We ran r2SCAN+rVV10 on PbI2 on MoS2 and found that its interlayer binding energy is 11.9 meV/Å², its interlayer separation is 3.57 angstrom and its interface dipole Δ is -0.0809 eV.

When a vertical MgI₂/PdS₂ heterostructure of monolayers is calculated with r2SCAN+rVV10, the interlayer binding energy is 11.4 meV/Å², the interlayer separation is 3.52 angstrom and the interface dipole Δ is -0.0802 eV.

When MgBr2 on Mo0.25W0.75Se2 is calculated with r2SCAN+rVV10, the interlayer binding energy is 12.3 meV/Å², the interlayer separation is 3.60 angstrom and the interface dipole Δ is -0.0862 eV.

We ran r2SCAN+rVV10 on a vertical CdCl₂/In2Se3-up heterostructure of monolayers and found that its interlayer binding energy is 10.1 meV/Å², its interlayer separation is 3.39 angstrom and its interface dipole Δ is -0.0777 eV.

We ran r2SCAN+rVV10 on a vertical Mo₀.₅W₀.₅Te₂/ZrS₂ heterostructure of monolayers (remark: unreliable, as it has next to no gap) and found that its interlayer binding energy is 15.9 meV/Å², its interlayer separation is 3.58 angstrom and its interface dipole Δ is -0.269 eV.

We ran r2SCAN+rVV10 on a vertical CdPSe₃/MoTe₂ heterostructure of monolayers and found that its interlayer binding energy is 14.8 meV/Å², its interlayer separation is 3.73 angstrom and its interface dipole Δ is -0.0182 eV.

When a vertical Mo₀.₂₅W₀.₇₅Te₂/SnSe₂ heterostructure of monolayers is calculated with r2SCAN+rVV10 (remark: unreliable, as it has next to no gap), the interlayer binding energy is 15.4 meV/Å², the interlayer separation is 3.66 angstrom and the interface dipole Δ is -0.388 eV.

When a vertical HfSSe/MoSSe heterostructure of monolayers is calculated with r2SCAN+rVV10, the interlayer binding energy is 15.7 meV/Å², the interlayer separation is 3.51 angstrom and the interface dipole Δ is 0.0553 eV.

We ran r2SCAN+rVV10 on a vertical ZrSe₃/Cu₂WS₄ heterostructure of monolayers and found that its interlayer binding energy is 13.3 meV/Å², its interlayer separation is 3.39 angstrom and its interface dipole Δ is -0.0705 eV.

When a vertical PtTeSe/MoSSe heterostructure of monolayers is calculated with r2SCAN+rVV10, the interlayer binding energy is 16.3 meV/Å², the interlayer separation is 3.46 angstrom and the interface dipole Δ is 0.124 eV.

When BN on PbI2 is calculated with r2SCAN+rVV10, the interlayer binding energy is 11.4 meV/Å², the interlayer separation is 3.57 angstrom and the interface dipole Δ is -0.0887 eV.

We ran r2SCAN+rVV10 on a vertical MgCl₂/WSe₂ heterostructure of monolayers and found that its interlayer binding energy is 12.0 meV/Å², its interlayer separation is 3.56 angstrom and its interface dipole Δ is -0.0848 eV.

We ran r2SCAN+rVV10 on a vertical CaFI/CdI₂ heterostructure of monolayers and found that its interlayer binding energy is 9.08 meV/Å², its interlayer separation is 3.88 angstrom and its interface dipole Δ is -0.00903 eV.

When Mo0.5W0.5Se2 on MoTe2 is calculated with r2SCAN+rVV10, the interlayer binding energy is 17.2 meV/Å², the interlayer separation is 3.72 angstrom and the interface dipole Δ is 0.0441 eV.

We ran r2SCAN+rVV10 on a vertical HfSe₂/GaS heterostructure of monolayers and found that its interlayer binding energy is 13.1 meV/Å², its interlayer separation is 3.49 angstrom and its interface dipole Δ is 0.0627 eV.

When a vertical GaS/PtTeS heterostructure of monolayers is calculated with r2SCAN+rVV10, the interlayer binding energy is 13.8 meV/Å², the interlayer separation is 3.35 angstrom and the interface dipole Δ is -0.191 eV.